When In₄N₃As in #38 (+2% biaxial strain in the (010) plane, other dimensions held) is calculated with DFT (PBE), the mean distance to the nearest neighbour is 2.284 Å, the shortest distance from As to its first shell of neighbours is 2.560 Å and the longest distance from As to its first shell of neighbours is 2.560 Å.
We ran DFT (PBE) on AlCo in Pm-3m (on the lattice of HfCo) and found that its mean distance to the nearest neighbour is 2.747 Å and its mean distance from the Al site to its 8 nearest neighbours is 2.747 Å.
We ran PBE+D3(BJ) on Ba₂CdSnH₈ in #99 (-3% biaxial strain in the (001) plane, other dimensions held) and found that its mean distance to the nearest neighbour is 2.177 Å, its shortest distance from Ba to its first shell of neighbours is 2.522 Å and its longest distance from Ba to its first shell of neighbours is 2.963 Å.
We ran DFT (PBE) on TiV₂NbO₈ in #6 (+6.75% shear strain between [010] and [100]) and found that its mean distance to the nearest neighbour is 1.861 Å.
When LaCu₅ in #191 (on the lattice of LaIr5) is calculated with DFT (PBEsol), the mean distance to the nearest neighbour is 2.710 Å and the mean distance from the Cu site to its first shell of neighbours is 2.645 Å.
We ran DFT (PBEsol) on Sr₃Zr₂SnO₉ in #123 (on the lattice of Sr3Ti2SnO9) and found that its mean distance to the nearest neighbour is 2.133 Å and its mean distance from the Zr site to its 6 nearest neighbours is 1.983 Å.
When AuCu3Sn4 in P-3m1 (+3.6% shear strain between [11-20] and [1-100]) is calculated with DFT (PBE), the mean distance to the nearest neighbour is 2.650 Å, the shortest distance from Au to its first shell of neighbours is 2.708 Å and the longest distance from Au to its first shell of neighbours is 2.868 Å.
When Fe₂CoPd in #123 (on the lattice of Fe2CoNi) is calculated with DFT (PBEsol), the mean distance to the nearest neighbour is 2.462 Å and the mean distance from the Pd site to its 12 nearest neighbours is 2.482 Å.